SeS2 (C2) / r2SCAN and r2SCAN+rVV10 / largest electro-optic tensor element r_ij 5.04 pm/V / largest product of the cubed refractive index and the Pockels coefficient 49.5 pm/V / maximum electro-optic figure of merit n³r/ε (ε along the field) 10.1 pm/V
CdZnS2 (cadmium zinc sulfide) (Pmc2_1, orthorhombic) / DFT (r2SCAN) / largest electro-optic tensor element r_ij 2.70 pm/V / largest product of the cubed refractive index and the Pockels coefficient 34.9 pm/V / maximum electro-optic figure of merit n³r/ε (ε along the field) 3.82 pm/V
Br1 Mo1 S1 (F-43m, cubic) / DFT (r2SCAN) / largest electro-optic tensor element r_ij 3.34 pm/V / largest product of the cubed refractive index and the Pockels coefficient 69.0 pm/V / maximum electro-optic figure of merit n³r/ε (ε along the field) 8.38 pm/V / refraction index 2.744
Cu2 Mg1 S4 Si1 (Pmn2_1, orthorhombic) / DFT (r2SCAN) / largest electro-optic tensor element r_ij 0.47 pm/V / largest product of the cubed refractive index and the Pockels coefficient 7.28 pm/V / maximum electro-optic figure of merit n³r/ε (ε along the field) 0.88 pm/V
Ba2 F4 Mo1 O3 (Cc, monoclinic) / DFT (r2SCAN) / largest electro-optic tensor element r_ij 22.9 pm/V / largest product of the cubed refractive index and the Pockels coefficient 149 pm/V / maximum electro-optic figure of merit n³r/ε (ε along the field) 7.84 pm/V
Br6 O1 Sr4 (P6_3mc, hexagonal) / r2SCAN and r2SCAN+rVV10 / largest electro-optic tensor element r_ij 0.61 pm/V / largest product of the cubed refractive index and the Pockels coefficient 3.66 pm/V / maximum electro-optic figure of merit n³r/ε (ε along the field) 0.45 pm/V
BaAu2SnSe4 (barium gold tin selenide) (I222, orthorhombic) / r2SCAN and r2SCAN+rVV10 / largest electro-optic tensor element r_ij 5.02 pm/V / largest product of the cubed refractive index and the Pockels coefficient 89.6 pm/V / maximum electro-optic figure of merit n³r/ε (ε along the field) 6.49 pm/V
half-Heusler HfCoSb (F-43m, cubic) / DFT (r2SCAN) / largest electro-optic tensor element r_ij 0.55 pm/V / largest product of the cubed refractive index and the Pockels coefficient 36.1 pm/V / maximum electro-optic figure of merit n³r/ε (ε along the field) 1.48 pm/V / refraction index 4.034
K2HgSnSe4 (potassium mercury tin selenide) (I-42m, tetragonal) / r2SCAN and r2SCAN+rVV10 / largest electro-optic tensor element r_ij 2.13 pm/V / largest product of the cubed refractive index and the Pockels coefficient 30.2 pm/V / maximum electro-optic figure of merit n³r/ε (ε along the field) 3.10 pm/V
Al2 Ge1 O4 (Ama2, orthorhombic) / DFT (r2SCAN) / largest electro-optic tensor element r_ij 2.99 pm/V / largest product of the cubed refractive index and the Pockels coefficient 17.2 pm/V / maximum electro-optic figure of merit n³r/ε (ε along the field) 1.99 pm/V
F7 P1 Sn1 (P1, triclinic) / r2SCAN and r2SCAN+rVV10 / largest electro-optic tensor element r_ij 6.21 pm/V / largest product of the cubed refractive index and the Pockels coefficient 24.9 pm/V / maximum electro-optic figure of merit n³r/ε (ε along the field) 1.79 pm/V
Ga5 P3 S1 Se2 (Pmm2, orthorhombic) / DFT (r2SCAN) / largest electro-optic tensor element r_ij 2.70 pm/V / largest product of the cubed refractive index and the Pockels coefficient 60.1 pm/V / maximum electro-optic figure of merit n³r/ε (ε along the field) 5.37 pm/V
VIrSn intermetallic (F-43m, cubic) / DFT (r2SCAN) / largest electro-optic tensor element r_ij 2.21 pm/V / largest product of the cubed refractive index and the Pockels coefficient 319 pm/V / maximum electro-optic figure of merit n³r/ε (ε along the field) 7.25 pm/V / refraction index 5.248
SrGeN2 (I-42d) / DFT (r2SCAN) / largest electro-optic tensor element r_ij 3.38 pm/V / largest product of the cubed refractive index and the Pockels coefficient 42.2 pm/V / maximum electro-optic figure of merit n³r/ε (ε along the field) 2.78 pm/V
Cd3 S1 Se2 (Cc, monoclinic) / r2SCAN and r2SCAN+rVV10 / largest electro-optic tensor element r_ij 4.21 pm/V / largest product of the cubed refractive index and the Pockels coefficient 64.5 pm/V / maximum electro-optic figure of merit n³r/ε (ε along the field) 6.73 pm/V
germanium monosulfide (Imm2, orthorhombic) / r2SCAN and r2SCAN+rVV10 / largest electro-optic tensor element r_ij 10.7 pm/V / largest product of the cubed refractive index and the Pockels coefficient 186 pm/V / maximum electro-optic figure of merit n³r/ε (ε along the field) 13.6 pm/V